Simulation summary

With PET-OMat-S (machine-learned potential), we obtain for PdNiGeSi (Pmc21) a V/N of 14.4 Å³/atom.
With MS2, we obtain for Pt4 S1 Se6 Te1 (Pm) (remark: doubtful: it includes the strain energy of another functional's geometry) a heat of formation of -0.34 eV/atom.
With DFT-PBEsol, we obtain for a neutral Ti vacancy in CsCl-type TiZn (32-atom cell, Zn-rich) a ΔEf of 1.62 eV.
Calculations on the (11-20) surface plane of N2 Si1 Zn1 (R-3m) (8.5 Å film) with DFT-PBE yield a CBM depth below vacuum of 4.07 eV.
Calculations on a 2D sheet of O1 Pb1 with DFT-PBEsol yield a CBM depth below vacuum of 2.07 eV.
Calculations on a 2D sheet of tetradymite-type Bi2Se2Te (3 layers) with DFT (LDA) yield a CBM depth below vacuum of 4.89 eV.
With DFT-r2SCAN, we obtain for Ba1 Ca1 Mo1 O6 Sr1 (F-43m) (remark: doubtful) an effective mass of electrons of 0.90 m_e.
With DFT-PBE, we obtain for a neutral Nb vacancy in C1 N2 Nb1 Ti2 (P3m1) (24-atom cell) a density of electronic states g(E) within roughly 0.4 eV on either side of the Fermi level of 0.343 states/eV per atom.
With r2SCANh+D4, we obtain for ordered CdTe0.5Se0.5 (C222) (under -3.6% of biaxial strain in the (110) plane ({100} on the underlying cubic axes)) a computed widest DOS gap near the Fermi level EF of 1.440 eV and a computed energy gap between occupied and unoccupied states of 1.440 eV.
When AgBr (phase not stated) is measured, the smallest direct gap is 4.44 eV (4.2 K, exciton peak plus binding energy, optical absorption). With PBE+D3(BJ), we obtain for B1 AgBr a computed lowest direct band-gap energy E_dir of 2.619 eV.
Calculations on the (010) surface plane of Pd1 Pt1 Te4 (P21/c) (10.2 Å film) with DFT-PBEsol yield a mean nearest-neighbor separation of 2.674 Å, a film thickness measured between the outermost atomic centers of 8.370 Å and a minimum atomic pair distance r_min of 2.648 Å.
Calculations on neutral antisite In on the As sublattice (site 3 of 6) in Al1 As3 Ga1 In1 (P1) (24-atom cell, from the pure elements) with DFT (LDA) (remark: doubtful: it includes the strain energy of another functional's geometry) yield a ΔEf of 1.75 eV.
Calculations on Ti-site vanadium in ordered Zr0.5Ti0.5S2 (P-3m1) (1 in 4) with DFT-HSE06 (remark: doubtful: the step to a band edge, which was taken from another method's bands, may not hold here) yield a computed energy gap between occupied and unoccupied states of 0.000 eV.
Calculations on the (100) surface plane of marcasite-type RuSb2 (Pnnm) (9.0 Å film) with DFT-PBE yield a mean nearest-neighbor separation of 2.592 Å, a film thickness measured between the outermost atomic centers of 8.270 Å and a minimum atomic pair distance r_min of 2.563 Å.
With MS2, we obtain for VB2 (Cmmm) a density of electronic states g(E) within roughly 0.4 eV on either side of the Fermi level of 0.388 states/eV per atom.
Measurements on SiO2 (amorphous) find a mean surface energy of 0.259 J/m² (296 K, heat of solution). Calculations on the (001) surface of α-cristobalite SiO2 (P41212) (5.3 Å film) with PBE+D3 (remark: doubtful: it includes the strain energy of another functional's geometry) yield a surface energy γ of 2.05 J m⁻².
With DFT-HSE06, we obtain for Ca4 O1 P2 (I4/mmm) a computed bandgap of 2.03 eV.
Calculations on the (001) surface plane of Sb1 Zr1 (P213) (5.6 Å film) with BLYP (remark: doubtful: it includes the strain energy of another functional's geometry) yield a surface energy γ of -0.10 J m⁻².
Calculations on Cd1 O6 Se2 Zn1 (P21/c) with DFT (LDA) (remark: doubtful) yield an effective mass of electrons of 0.56 m_e.
As measured, bulk GeO2 (hexagonal, quartz type, P3121) has a band gap of 6.6 eV. Calculations on the (0001) surface plane of alpha-quartz GeO2 (P3221) (5.7 Å film) with HSE06@PBE yield a computed bandgap of 3.85 eV.
Calculations on the (010) surface plane of C1 Hf4 N1 (Cmmm) (11.3 Å film) with SevenNet-l3i5 (machine-learned potential) yield a surface energy γ of 1.16 J m⁻².
With SevenNet-l3i5 (machine-learned potential), we obtain for the (100) surface of HfZrO4 (P21) (10.1 Å film) a surface energy γ of 1.60 J m⁻².
Calculations on the (110) surface of chalcopyrite CuGaS2 (I-42d) (5.6 Å film) with DFT-PBEsol yield a surface energy γ of 0.52 J m⁻².
With LAK, we obtain for the (110) surface plane of H1 Li1 (Fm-3m) (14.1 Å film) (remark: doubtful: it includes the strain energy of another functional's geometry) a surface energy γ of 0.77 J m⁻².